## diamond cubic Si (Fd-3m), Sn on Si's site next to interstitial H, net spin 1 μB at charge 0 and 0 μB at charge -1
DD-r2SCAN + one-dimensional multiphonon theory with HSE06 coupling results
remark: one charge is never the lowest (negative U); other routes probably dominate; such values missed their lab check badly, and real capture can be far faster
σn (direct multiphonon, 300 K, q = 0): 3.7e-21 cm²

## monoclinic HfO2 (P21/c), Te on O's site, on the O site with 3 Hf neighbours at a mean 2.08 Å, net spin 0 μB at charge 0 and 1 μB at charge -1
HISS + one-dimensional multiphonon theory with HSE06 coupling results
remark: from an extrapolated curve; near or past the s-wave limit, so it only shows fast capture; such values missed their lab check badly, and real capture can be far faster
σn (direct multiphonon, 300 K, q = 0): 1.7e-14 cm²